Simulation summary

Crystal  System  Functional  Remark  D(0 K) [eV]
gas-phase dissociation Al(EtCp)Me2⁻ (rearranged) → Al(EtCp)Me + CH3⁻  -  ωB97M-V//ωB97X-D3(BJ)  not checked against measurements; the ion is at best metastable  3.15
the gas-phase dissociation SnMe(OMe)3⁺ → Sn(OMe)3⁺ + CH3  -  ωB97M-V//ωB97X-D3(BJ)  not checked against measurements  1.56
the gas-phase dissociation HfH(NMe2)2⁺ → Hf(NMe2)2⁺ + H  -  ωB97M-V//ωB97X-D3(BJ)  not checked against measurements  3.10
gas-phase dissociation Hf(NH2)(NMe2)3⁺ → Hf(NMe2)3 + NH2⁺  -  ωB97M-V//ωB97X-D3(BJ)  not checked against measurements  8.78
NbCl3⁺ + O dissociation pathway of isolated NbOCl3⁺  -  ωB97M-V//ωB97X-D3(BJ)  not checked against measurements  3.76
gas-phase dissociation Hf(MeCp)Me⁻ → HfMe⁻ + MeCp  -  ωB97M-V//ωB97X-D3(BJ)  not checked against measurements  4.67
gas-phase dissociation Ti(SiMe3)Cl3⁺ (rearranged) → TiCl3 + SiMe3⁺  -  ωB97M-V//ωB97X-D3(BJ)  not checked against measurements  1.20
ReO2Cl⁺ + O dissociation pathway of isolated ReO3Cl⁺  -  ωB97M-V//ωB97X-D3(BJ)  not checked against measurements  3.65
loss of H⁺ from gas-phase PH2(OH)⁺ leaving neutral PH(OH)  -  ωB97M-V//ωB97X-D3(BJ)  not checked against measurements  7.53
gas-phase dissociation AsH2(vinyl)⁺ → AsH(vinyl)⁺ + H  -  ωB97M-V//ωB97X-D3(BJ)  not checked against measurements  2.22
NH2 elimination from gaseous RuF2(NH2)⁺ yielding RuF2⁺  -  ωB97M-V//ωB97X-D3(BJ)  not checked against measurements  3.48
gas-phase bond cleavage in WFCl2⁻ yielding WCl2 + F⁻  -  ωB97M-V//ωB97X-D3(BJ)  not checked against measurements; a ground state's spin is unsure  3.90
gas-phase dissociation Ir(O2CH)2⁺ → Ir(O2CH) + O2CH⁺ (rearranged)  -  ωB97M-V//ωB97X-D3(BJ)  not checked against measurements; a ground state's spin is unsure  3.77
the gas-phase dissociation CCl3Br⁺ (in loosely held pieces) → CCl2Br⁺ + Cl  -  ωB97M-V//ωB97X-D3(BJ)  not checked against measurements  0.87
dissociation of gaseous TeCl(NCO)⁻ into TeCl⁻ and NCO  -  ωB97M-V//ωB97X-D3(BJ)  not checked against measurements  2.79
gas-phase dissociation InH2(NEtMe)⁺ → InH(NEtMe) + H⁺  -  ωB97M-V//ωB97X-D3(BJ)  not checked against measurements  9.24
gas-phase dissociation ZrCl(OEt)⁺ → ZrCl + OEt⁺ (rearranged)  -  ωB97M-V//ωB97X-D3(BJ)  not checked against measurements; a ground state's spin is unsure  5.12
dissociation of gaseous (SiF3)2O⁻ into SiF3O⁻ and SiF3  parent molecule: hexafluorodisiloxane  ωB97M-V//ωB97X-D3(BJ)  not checked against measurements; the ion is at best metastable  1.97
the gas-phase dissociation BF3(thf)⁺ (in loosely held pieces) → BF2(thf)⁺ + F  thf: tetrahydrofuran  ωB97M-V//ωB97X-D3(BJ)  not checked against measurements  2.18
gas-phase dissociation HfCpCl2⁻ → HfCl2 + Cp⁻  -  ωB97M-V//ωB97X-D3(BJ)  not checked against measurements; a ground state's spin is unsure  3.48
the gas-phase dissociation LaOCl⁻ → LaCl + O⁻  -  ωB97M-V//ωB97X-D3(BJ)  not checked against measurements; a ground state's spin is unsure; spin-contaminated  7.02
gas-phase dissociation MoO2(OMe)2⁺ → MoO(OMe)2 + O⁺  -  ωB97M-V//ωB97X-D3(BJ)  not checked against measurements; a ground state's spin is unsure  9.92
gas-phase dissociation InH2(OSiMe3)⁺ → InH(OSiMe3) + H⁺  -  ωB97M-V//ωB97X-D3(BJ)  not checked against measurements  7.78
GaCl(AsH3)⁺ + Cl dissociation pathway of isolated GaCl2(AsH3)⁺  -  ωB97M-V//ωB97X-D3(BJ)  not checked against measurements  3.87
CF2Cl⁺ + Br dissociation pathway of isolated CF2ClBr⁺  -  ωB97M-V//ωB97X-D3(BJ)  not checked against measurements  0.15
the gas-phase dissociation Al(GeH3)Cl2⁻ → Al(GeH3)Cl + Cl⁻  -  ωB97M-V//ωB97X-D3(BJ)  not checked against measurements  2.62
gas-phase dissociation HfCl(OMe)2⁻ → HfCl(OMe)⁻ + OCH3  -  ωB97M-V//ωB97X-D3(BJ)  not checked against measurements  4.85
the gas-phase dissociation Au(C2H4)⁺ → Au + C2H4⁺  -  ωB97M-V//ωB97X-D3(BJ)  not checked against measurements  4.03
GeF2Cl⁺ + H dissociation pathway of isolated GeHF2Cl⁺  -  ωB97M-V//ωB97X-D3(BJ)  not checked against measurements  0.87
gas-phase dissociation HfCp(NH2)⁺ → HfCp⁺ + NH2  -  ωB97M-V//ωB97X-D3(BJ)  not checked against measurements; a ground state's spin is unsure; spin-contaminated  4.48
the gas-phase dissociation InFCl2⁺ → InFCl + Cl⁺  -  ωB97M-V//ωB97X-D3(BJ)  not checked against measurements  5.29
GaBr2⁺ + H dissociation pathway of isolated GaHBr2⁺  -  ωB97M-V//ωB97X-D3(BJ)  not checked against measurements  0.86